Within r2SCAN+U, Ni2ScNbO6 (Pc) is found to have a net magnetization of 0.0 μB per atom.
Within r2SCAN, W₃Ge (P4/nmm, No. 129) is found to have a formation energy from the elements of 0.1 eV/atom.
Within r2SCAN, ZrFe₄Si₂ (P4₂/mnm, No. 136) (nonmagnetic calculation) is found to have an atomic volume of 12 Å³/atom.
Within r2SCAN+U, NaTlRhMo2O3(PO4)3 (Pmmn) is found to have an atomic volume of 13 Å³/atom.
ScCo4Al8 (I4/mmm) was studied in r2SCAN (remark: the magnetic order is undecided), where its net magnetization equals 0.0 μB per atom.
Bi₃SbPo₂Te₄ (R3̄m, No. 166) was studied in r2SCAN+rVV10, where its theoretical smallest direct band-gap energy Eg,dir equals 0.25 eV.
Ni7Fe22O40 (P-1) was studied in derived from the RPA on the spins' coupling (on r2SCAN+U's orbitals), where its absolute total-energy difference between ferromagnetic order and the most favorable alternative spin ordering in the random-phase approximation equals 185 meV per magnetic atom.
Within r2SCAN+D4, Y₂Sb₆Si₂B₉N₉Te₆ (P3, No. 143) is found to have a net magnetization of 0.0 μB per atom.
Within r2SCAN, the (1 2 0) facet of Co₂TiSi (Pnma, No. 62) is found to have a surface energy of 2.0 J m-2.
HfW₄O₁₂ (P1̄, No. 2) was studied in r2SCAN+U, where its site magnetic moment (max.) equals 0.41 μB, its magnetization equals 0.00 T and its ferromagnetic stabilization energy relative to the lowest competing magnetic order equals -13.2 meV per magnetic atom.
Within r2SCAN+U+rVV10, Ta₂VO₇ (P2₁/c, No. 14) is found to have a formation energy from the elements of -2.9 eV/atom.
Within r2SCAN, Ta₄Mo₈Ga₃AlB₁₆ (Pmmm, No. 47) is found to have a theoretical energy band gap of 0.0 eV.
Within r2SCAN, Rb₂AuSn (I4̄c2, No. 120) is found to have a net magnetization of 0.0 μB per atom.
Ge₃WN₆ (P3m1, No. 156) was studied in r2SCAN, where its atomic volume equals 12 Å³/atom.
In the lab, TiO2 (phase not stated) shows a cohesive energy of 6.45 eV per atom (heats of formation). In the lab, TiO2 (rutile, P42/mnm) shows a density of 4.2 g/cm³ (293 K). cotunnite-type TiO2 (Pnma) was studied in r2SCAN, where its ρ_calc equals 5.18 g/cm^3, its energy relative to competing phases equals 266 meV atom⁻¹ and its cohesive energy equals 6.52 eV/atom.
Li₈TeCl₆ (Fm3̄m, No. 225) was studied in r2SCAN+rVV10, where its formation energy from the elements equals -1.7 eV/atom.